{"compound": "low-density amorphous InGaZnO₄ (5.24 g/cm³)", "system": "O atom (neighbours Ga at 1.87 Å (which has 4 O), Zn at 1.89 Å (3 O), Zn at 2.06 Å (4 O), Zn at 2.12 Å (4 O); 3.26 Å from the defect) at an O vacancy (charge +2; the missing O was bonded to 2 Ga and 2 Zn; nearest metals Zn at 1.8 Å, Zn at 2.5 Å, Ga at 2.5 Å, Ga at 2.6 Å and Zn at 3.5 Å)", "method": "r2SCAN ΔSCF", "remark": "not checked against measurements; a learned potential made the glass; includes a lasting rearrangement of the glass; without the cell's charged background, about 0.2 eV higher per unit of positive charge", "O 1s XPS binding energy shift vs. the mean over O atoms in the defect-free film [eV]": 0.08}
{"compound": "gas-phase abstraction Cu(iPr-amd) + H → Cu(CH3CH(CH3)NC(CH3)NC(CH3)CH3) + H2", "system": "iPr-amd: N,N'-diisopropylacetamidinate", "method": "transition-state theory with Eckart tunneling on PW6B95-D3(BJ)//ωB97X-D3(BJ)", "remark": "not checked against measurements; in ωB97M-V at 300 °C it's limited by collisions, so only an upper bound; overstated, as the saddle lies below the reactants", "base-10 logarithm of the limiting high-pressure rate constant k∞ in cm³ molecule⁻¹ s⁻¹ at 100 °C": -8.7, "base-10 logarithm of the limiting high-pressure rate constant k∞ in cm³ molecule⁻¹ s⁻¹ at 200 °C": -8.6, "base-10 logarithm of the limiting high-pressure rate constant k∞ in cm³ molecule⁻¹ s⁻¹ at 300 °C": -8.6, "base-10 logarithm of the limiting high-pressure rate constant k∞ in cm³ molecule⁻¹ s⁻¹ at 400 °C": -8.5}
{"compound": "O vacancy near the interface of monoclinic HfO₂(001) on amorphous SiO₂", "system": "mixed Hf/Si coordination (1 Hf, 1 Si), 0.6 Å inside a-SiO₂ from interface 2", "method": "HSE06", "remark": "one site in one model", "net spin magnetic moment in charge state -2 [Bohr magnetons]": 0.00, "closest Si···Hf approach across the vacancy at charge state -2 [Å]": 2.71}
{"compound": "wurtzite-type Al₀.₇₅Sc₀.₂₅N with lutetium substituted on 12.5% of the cation sites", "system": "fully relaxed, one Al₃₀Sc₁₂Lu₆N₄₈ SQS, uniform switching through the layered hexagonal (P6_3/mmc) structure", "method": "r²SCAN", "remark": "not checked against measurements", "switching barrier Eb [meV per formula unit]": 107.3, "E_reversed − E_initial (dopants fixed in place) [meV per formula unit]": 7.6, "half of the polarisation reversal 2P_s along the c-axis [μC cm⁻²]": 105.2}
{"compound": "the aqueous cleavage of the Si-O bond of Si(NH2)3-OSiH3 (a cluster model of silicon oxynitride) by OH⁻", "system": "3 further explicit waters, etchant at 1 mol/L, associative path", "method": "PBE0-D3(BJ)/SMD//B3LYP-D4", "remark": "this method missed its lab check", "reactant-complex free energy at 25 °C, referenced to the free reactants [kJ/mol]": 30.1, "free energy of TS1 (Si–O formation with H transfer) relative to the isolated reactants at 25 °C [kJ/mol]": 66.9, "free energy of the adduct intermediate relative to the isolated reactants at 25 °C [kJ/mol]": 22.5, "G(TS2) − G(separated reactants) for the Si–O bond-breaking step at 25 °C [kJ/mol]": 46.6, "ΔG of the product complex vs. separated reactants (25 °C) [kJ/mol]": -9.9}
{"compound": "cyclic fragment cyclo[CH₂CH₂CH₂CH₂CH₂CH₂CH₂CH₂] adsorbed on the θ-CuAl₂(001) surface with Al termination", "method": "detailed balance with unit sticking on rev-vdW-DF2", "remark": "this method missed its lab check on binding energies", "log10 of the desorption rate constant in s⁻¹ at 200 °C": 11.0, "log10 of the desorption rate constant in s⁻¹ at 300 °C": 11.9, "log10 of the desorption rate constant in s⁻¹ at 400 °C": 12.4}
{"compound": "single-layer Ga₂S₃ with an α-In₂Se₃-type structure", "system": "biaxial strain of +4%, optimized from a polar starting geometry, lower metal four-coordinate and upper metal six-coordinate", "method": "r2SCAN+rVV10", "remark": "not checked against measurements", "Ev relative to the top-surface vacuum level (maximum at k = 0.40 × ΓM from Γ) [eV]": -7.361, "CBM at Γ vs. vacuum (top surface) [eV]": -5.514}
{"compound": "a 5-atom Mo cluster on monolayer WSe2", "system": "lowest form found, unreacted with the surface", "method": "PBEsol", "remark": "the same calculation in r2SCAN+rVV10 missed its lab check", "average adatom–adatom binding energy per atom of the cluster, isolated-adatom reference (positive = attractive) [eV]": 3.14, "energy per atom relative to the bulk metal [eV]": 3.02, "Eb/n relative to isolated gas-phase atoms (positive = bound) [eV]": 4.10}
{"compound": "extra Na atom in porous organosilicate glass (SiCOH) with two methyl groups to three Si", "system": "charge state 0, averaged over cells", "method": "r²SCAN", "remark": "the glass is a bond-switching model", "atoms-in-molecules charge of Na in the pre-migration state [e]": 0.25, "net spin moment at the start of migration [Bohr magnetons]": 1, "nearest-neighbour distance of Na in the initial state of migration [Å]": 2.51, "network deformation energy of the glass in the initial configuration of the diffusion hop [eV]": 0.08}
{"compound": "an isolated pair of neutral Br and Sn atoms", "system": "lowest electronic state found, positive if the Sn end is positive", "method": "scalar-relativistic r2SCAN", "dipole moment function μ(R) at R = 0.3 Å [D]": -3.08, "dipole moment function μ(R) at R = 0.35 Å [D]": -3.54, "dipole moment function μ(R) at R = 0.4 Å [D]": 4.18, "dipole moment function μ(R) at R = 0.45 Å [D]": -3.43, "dipole moment function μ(R) at R = 0.5 Å [D]": -4.12, "dipole moment function μ(R) at R = 0.6 Å [D]": -2.51}
{"compound": "O₂(a) → 2 O(a) step on a RuAl(100) slab with Al termination", "method": "r2SCAN+rVV10//rev-vdW-DF2", "remark": "the same calculation in rev-vdW-DF2 missed its lab check; it probably has a faster way to split; the saddle is mainly another motion than the bond's breaking", "reaction barrier measured from the adsorbed reactant [eV]": 0.07, "ETS − E(gas-phase reactant) [eV]": -3.12}
{"compound": "TiN(100) (clean surface)", "system": "RuO4 adsorbed on a full inhibitor layer of butylamine (bound by BuNH2 → C4H10N* + ½ H2; 5.6 per nm²), supercell area 1.78 nm², p_gas = 10 Pa", "method": "transition-state theory on rev-vdW-DF2//r2SCAN+rVV10", "remark": "not checked against measurements; its electronic state is in doubt; with estimated vibrations", "log10 of the equilibrium site occupancy (fraction of sites) by the intact molecule at 250 °C, neglecting reactions": 0.0}